Computed values

According to r²SCAN, an In atom (with a share of the trapped electrons; neighbours O at 2.13, 2.20, 2.29 and 2.33 Å; nearest metal Zn at 2.66 Å; 1.62 Å from the defect) at an O vacancy (charge 0; the missing O was bonded to 1 In, 2 Ga and 1 Zn; nearest metals In at 1.6 Å, Zn at 2.0 Å, Ga at 2.3 Å, Ga at 2.5 Å and Ga at 2.8 Å) in amorphous InGaZnO4 (remark: not checked against measurements; a learned potential made the glass; with the core hole its sign may differ) has an initial-state In 1s binding-energy shift (relative to its element's mean in the defect-free film) of 0.05 eV and an initial-state In 1s binding-energy shift (relative to the same atom without the defect) of 0.30 eV.